{"compound": "Sr2CdPbS4", "space_group": "P2/m, monoclinic", "method": "r2SCAN", "average distance from the Cd site to its 6 nearest neighbors [Å]": 2.857}